DFT results

According to HSE06, neutral H in an interstitial position (H_i) in K2NaIrCl6 [I4/m] (30-atom supercell) has a computed gap between filled and empty levels of 1.946 eV, a net spin moment of the cell of 1 μB and a largest spin moment on one atom of 0.626 μB.
At the r2SCAN level, a neutral Al vacancy defect (Vac_Al) (site 1 of 2) in InGa5Al2Sb8 [P1] (32-atom supercell) shows a computed gap between filled and empty levels of 0.000 eV.